First-principles data

| Crystal | Space group | System | Functional | Remark | Result |
|---|---|---|---|---|---|
| ZrIn3 | I4/mmm | (100) surface, 8.4 Å film | GGA-PBEsol | - | mean density of states in a window of roughly ±0.2 eV centred on EF 0.783 states/eV per atom |
| Ni5Cu | P4/mmm | (110) surface, 6.9 Å film | HSE | doubtful: the cells may be in different spin or electronic states, so their differences needn't come from the stated change | mean density of states in a window of roughly ±0.2 eV centred on EF 0.163 states/eV per atom; spin polarization near the Fermi level 15.57 %; largest atomic spin magnetic moment 1.025 μ_B |
| Ca3Pd2As4 | C2/m | (110) surface, 8.1 Å film | GGA-PBEsol | - | mean density of states in a window of roughly ±0.2 eV centred on EF 0.366 states/eV per atom |
| Hf2Zn3 | Cmcm | (001) surface, 4.2 Å film | HISS | - | mean density of states in a window of roughly ±0.2 eV centred on EF 0.964 states/eV per atom |
| TaV5C6 | C2/m | (010) surface, 13.3 Å film | r2SCAN+D3(BJ) | - | mean density of states in a window of roughly ±0.2 eV centred on EF 0.510 states/eV per atom |
| YRh2As2 | P4/nmm | (100) surface, 6.2 Å film | MS1 | - | mean density of states in a window of roughly ±0.2 eV centred on EF 0.695 states/eV per atom |
| (100) PRuSr surface | #129 | slab thickness = 4.0 Å | r²SCAN | - | mean density of states in a window of roughly ±0.2 eV centred on EF 0.802 states/eV per atom |
| (11-20) Ag6Cu surface | #148 | slab thickness = 11.2 Å | r2SCAN+rVV10 | - | mean density of states in a window of roughly ±0.2 eV centred on EF 0.295 states/eV per atom |
| ScCoC2 | P4/nmm | (100) surface, 11.6 Å film | GGA-PBEsol | - | mean density of states in a window of roughly ±0.2 eV centred on EF 0.277 states/eV per atom |
| (100) Nb4RhTi4 surface | #139 | slab thickness = 9.6 Å | GGA-PBEsol | - | mean density of states in a window of roughly ±0.2 eV centred on EF 1.206 states/eV per atom |
| CdO | - | slab cut parallel to the (10-10) plane, approx. thickness 13 Å, Te instead of the outermost O | r²SCAN | - | mean density of states in a window of roughly ±0.2 eV centred on EF 0.109 states/eV per atom |
| D024 ZrPd3 | P63/mmc | (10-11) surface, 9.7 Å film | GGA-PBEsol | - | mean density of states in a window of roughly ±0.2 eV centred on EF 0.454 states/eV per atom |
| (010) Ge2Ni2Pd4Si surface | #38 | slab thickness = 10.9 Å | HISS | - | mean density of states in a window of roughly ±0.2 eV centred on EF 0.242 states/eV per atom |
| (100) ScSnSr surface | #129 | slab thickness = 11.9 Å | MS1 | - | mean density of states in a window of roughly ±0.2 eV centred on EF 1.350 states/eV per atom |
| AuSb2Sn4 | #12 | - | r²SCAN | - | mean density of states in a window of roughly ±0.2 eV centred on EF 0.367 states/eV per atom |
| Hf3Pt2Sc | - | slab cut parallel to the (110) plane, thickness ≈ 8 Å, indices referred to the ordered cell | GGA-PBEsol | - | mean density of states in a window of roughly ±0.2 eV centred on EF 0.959 states/eV per atom |
| EuIr2Si2 | #139 | - | r²SCAN | - | mean density of states in a window of roughly ±0.2 eV centred on EF 0.590 states/eV per atom; spin polarization near the Fermi level 51.34 %; largest atomic spin magnetic moment 6.371 μ_B |
| HfNbCN | P3m1 | (11-20) surface, 6.2 Å film | HSE | - | mean density of states in a window of roughly ±0.2 eV centred on EF 0.404 states/eV per atom |
| (110) MoNb2W surface | #123 | slab thickness = 6.8 Å | HSE | - | mean density of states in a window of roughly ±0.2 eV centred on EF 0.818 states/eV per atom |
| (110) NaCl-type GaTe surface | - | slab thickness = 10.2 Å | HSE | - | mean density of states in a window of roughly ±0.2 eV centred on EF 0.340 states/eV per atom |
| CuP4 | P21/c | (010) surface, 4.8 Å film | r²SCAN | - | mean density of states in a window of roughly ±0.2 eV centred on EF 0.417 states/eV per atom |
| AuPdSc2 | #123 | - | GGA-PBEsol | doubtful | mean density of states in a window of roughly ±0.2 eV centred on EF 0.719 states/eV per atom |
| (110) Fe3LaTa2 surface | #123 | slab thickness = 8.6 Å | optPBE-vdW | - | mean density of states in a window of roughly ±0.2 eV centred on EF 1.208 states/eV per atom; spin polarization near the Fermi level -39.53 %; largest atomic spin magnetic moment 1.504 μ_B |
| (100) CaGa2PtRh surface | #129 | slab thickness = 8.5 Å | GGA-PBEsol | - | mean density of states in a window of roughly ±0.2 eV centred on EF 0.408 states/eV per atom |